Computed values

Compound, Space group, System, Theory, Remark, Result
tetragonal Hf3Ti2N5, I4/mmm, "Ta replacing Hf (site 2 of 2), substituted fraction x = 1/15", PBEsol, -, density of electronic states g(E) within roughly 0.4 eV on either side of the Fermi level 0.385 states/eV per atom
Co6HfZrTiSi6, Fmm2, -, LDA, doubtful: it includes the strain energy of another functional's geometry, E_f -0.8 eV/atom
FeCo4Ni, P3m1, "(11-20) surface, 4.9 Å film", PET-OMat-S (machine-learned potential), -, surface energy per unit area 2.5 J/m²
rhombohedral MgHf2C, R-3m, "(11-20)-oriented surface, 6.5 Å thick film", HSE06, -, density of electronic states g(E) within roughly 0.2 eV on either side of the Fermi level 0.652 states/eV per atom
rhombohedral SrAl2As2, R-3m, "neutral Al interstitial, pure-element reservoirs, 35-atom supercell", PET-MAD-S 1.6 (machine-learned potential), -, defect formation energy 1.7 eV
K2VBr6, Fm-3m, -, r2SCAN, -, E_f -1.5 eV/atom
tetragonal MgCoGe, P4/nmm, -, MS-PBEl, -, density of electronic states g(E) within roughly 0.4 eV on either side of the Fermi level 0.466 states/eV per atom
monoclinic Sc2CrF8, C2/m, -, N12, -, electron effective mass 3.21 mₑ
AgSn2, I4/mmm, "Ga substituting for Sn, 1 in 18", r²SCAN+SOC, doubtful: it includes the strain energy of another functional's geometry, substitutional energy 0.1 eV
AgAuSn, F-43m, "(110) surface, 9.0 Å film", r²SCAN+SOC, doubtful, density of electronic states g(E) within roughly 0.2 eV on either side of the Fermi level 0.284 states/eV per atom
AuBi2Sb, R-3m, "(10-10) surface, 3.7 Å film", r²SCAN+D4+SOC, -, electron work function 4.4 eV
monoclinic terbium niobate, -, "(010)-oriented surface, 11.0 Å thick film", PBEsol, -, total magnetic moment per atom 1.0 μ_B/atom